Calculated properties

diamond cubic elemental silicon in Fd-3m, no. 227, substitutional Nb atom (Nb_{Si})
functional: hybrid DFT (HSE06)
displacement of the Nb atom from the lattice site (charge 0): 0.27 Å